PBEsol run on Ca7MgSeSTe6 in Pm finished: calculated E_g = 2.04 eV
r2SCAN run on orthorhombic SnZnAuTi in Pmmm, orthorhombic finished: calculated E_g = 0.00 eV
PBEsol run on cubic ZnAgAuHf in F-43m, cubic finished: calculated E_g = 0.00 eV
HSE06 run on cubic PtV6Si in Pm-3, cubic finished: calculated E_g = 0.00 eV
TASK run on monoclinic InKRb2Br4 in P2/m, monoclinic, +2% axial strain along [001] at fixed cross-section finished: calculated E_g = 5.01 eV
WC run on LiPd2Sn in Fm-3m finished: calculated E_g = 0.00 eV
LDA run on rhombohedral Rh2ZrHfAs2 in R3m, rhombohedral finished: calculated E_g = 0.98 eV
PBEsol run on rhombohedral Au3NiMg2 in R-3m, rhombohedral finished: calculated E_g = 0.00 eV